Computed values

Crystal, Case, Functional, Remark, Result
amorphous SiO2 surface with an OH density of 4.1 nm⁻², "reaction Mo(CO)6 → Mo(CO)5* + CO at a full inhibitor layer of benzotriazole (bound by benzotriazole + OH* → C6H4N3* + H2O; 2.1 per nm²), 1.45 nm² cell", r²SCAN+rVV10, one patch of a glass that a learned potential made; the slab has a lower form, Bader charge of the reacting O atom at the transition state -1.48 e; Bader charge of the reacting Mo atom at the transition state 1.47 e; Bader charge of the reacting C atom at the transition state 1.15 e
"hydroxylated wurtzite ZnO(0001), OH_br density = 5.6 nm⁻² (br = bridging)", "reaction O-H* + SnBr4 → O-SnBr3* + HBr (first ligand exchange), 1.08 nm² cell", r²SCAN+rVV10, the polar slab has an unscreened field; the saddle covers only a later part of the step; the saddle may be that of another motion, Bader charge of the reacting O atom at the transition state -1.20 e; Bader charge of the reacting H atom at the transition state 0.17 e; Bader charge of the reacting Sn atom at the transition state 1.90 e; Bader charge of the reacting Br atom at the transition state -0.17 e
bare Ru(0001) surface, "reaction RuO4 → RuO3* + O* at a full inhibitor layer of (dimethylamino)trimethylsilane (bound by SiMe3(NMe2) → SiC5H14N* + ½ H2; 1.9 per nm²), less one molecule per cell,, 1.57 nm² cell", r²SCAN+rVV10, an unconfirmed saddle, Bader charge of the reacting O atom at the transition state -0.97 e
"Mo(110), with half a layer of O in threefold hollows (2×1)", "etch step *Mo + *OH + HF(g) → *Mo-F + H2O(g) (HF turning OH into H2O; once the site has reacted with 1 HF), 1.12 nm² cell", r²SCAN+rVV10, -, Bader charge of the reacting O atom at the transition state -1.26 e; Bader charge of the reacting F atom at the transition state -0.73 e; Bader charge of the reacting H atom at the transition state 0.69 e
chlorinated m-HfO2(-111) with Cl coverages of 2.3 nm⁻² terminal and 6.9 nm⁻² bridging, "etch step *HfCl3 + HCl(g) → *HfCl3-Cl + H (on 1 O) (HCl splitting its H-Cl bond), 1.31 nm² cell", r²SCAN+rVV10, includes the strain of a crowded layer, Bader charge of the reacting O atom at the transition state -1.33 e; Bader charge of the reacting Hf atom at the transition state 2.63 e; Bader charge of the reacting Cl atom at the transition state -0.57 e; Bader charge of the reacting H atom at the transition state 0.54 e
amorphous Al2O3 surface with an OH density of 7.2 nm⁻², "reaction Ru(tmm)(CO)3 → Ru(tmm)(CO)2* + CO (Ru(tmm)(CO)3 = tricarbonyl(trimethylenemethane)ruthenium) at a full inhibitor layer of acetic acid (bound by AcOH + OH* → C2H3O2* + H2O; 5.4 per nm²), 1.11 nm² cell", r²SCAN+rVV10, "a surface atom is drawn up, over an unknown barrier; an unconfirmed saddle; one patch of a glass that a learned potential made; the reference layer relaxed to a lower form; the slab has a lower form", Bader charge of the reacting O atom at the transition state -1.41 e; Bader charge of the reacting Ru atom at the transition state 0.89 e; Bader charge of the reacting C atom at the transition state 1.16 e
Ru(0001) surface covered by disordered RuO2 with 3.8 OH/nm² (Ru native-oxide model), "reaction O-[C3H9Si]* + MoCl5 → O-MoCl4* + [C3H9Si]Cl at a full inhibitor layer of (dimethylamino)trimethylsilane (bound by SiMe3(NMe2) + H* → SiC3H9* + C2H7N; 2.5 per nm²), less one molecule per cell,, 1.57 nm² cell", r²SCAN+rVV10, "a surface atom is drawn up, over an unknown barrier; an unconfirmed saddle; one patch of a glass that a learned potential made; other bonds change too", Bader charge of the reacting O atom at the transition state -1.00 e; Bader charge of the reacting Si atom at the transition state 2.88 e; Bader charge of the reacting Mo atom at the transition state 2.06 e; Bader charge of the reacting Cl atom at the transition state -0.63 e
amorphous TiO2 surface with an OH density of 4.1 nm⁻², "reaction O-H* + Ru(EtCp)2 → O-Ru(EtCp)* + EtCpH (Ru(EtCp)2 = bis(ethylcyclopentadienyl)ruthenium) at a full inhibitor layer of acetic acid (bound by AcOH + OH* → C2H3O2* + H2O; 4.1 per nm²), less one molecule per cell,, 1.46 nm² cell", r²SCAN+rVV10, an unconfirmed saddle; one patch of a glass that a learned potential made, Bader charge of the reacting O atom at the transition state -1.10 e; Bader charge of the reacting H atom at the transition state 0.44 e; Bader charge of the reacting Ru atom at the transition state 0.80 e; Bader charge of the reacting C atom at the transition state -0.18 e
amorphous Ta2O5 surface with an OH density of 4.7 nm⁻², "reaction O-H* + HfCp2Cl2 → O-Hf(C5H5)2Cl* + HCl (HfCp2Cl2 = dichlorobis(cyclopentadienyl)hafnium), 1.27 nm² cell", r²SCAN+rVV10, one patch of a glass that a learned potential made; the slab has a lower form, Bader charge of the reacting O atom at the transition state -1.29 e; Bader charge of the reacting H atom at the transition state 0.60 e; Bader charge of the reacting Hf atom at the transition state 2.31 e; Bader charge of the reacting Cl atom at the transition state -0.71 e
Cu2O(100) with 5.6 bridging OH per nm² (a model of copper's native oxide), "reaction O-H* + Mo(cht)(CO)3 → O-Mo(CO)3(cht·H)* (Mo(cht)(CO)3 = tricarbonyl(cycloheptatriene)molybdenum), 1.43 nm² cell", r²SCAN+rVV10, -, Bader charge of the reacting O atom at the transition state -1.13 e; Bader charge of the reacting H atom at the transition state 0.37 e; Bader charge of the reacting Mo atom at the transition state 1.52 e; Bader charge of the reacting C atom at the transition state -0.13 e
amorphous Si3N4 with 4.3 NH2 and 4.3 NH per 100 Å² of surface, "reaction [C5H7O2]* + Mo(CO)6 → [C5H7O2]Mo(CO)5* + CO at a full inhibitor layer of acetylacetone (enol) (bound by Hacac + NH2* → C5H7O2* + NH3; 3.4 per nm²), 1.16 nm² cell", r²SCAN+rVV10, one patch of a glass that a learned potential made; the slab has a lower form, Bader charge of the reacting O atom at the transition state -1.21 e; Bader charge of the reacting Mo atom at the transition state 1.46 e; Bader charge of the reacting C atom at the transition state 1.16 e